Simulation summary

* GaSi2P (#25): DFT (r2SCAN) formation energy from the elements -0.25 eV atom⁻¹